1. CoFe2Ni(110) surface [Fm-3m]: r²SCAN γ_surf 2.12 J m-2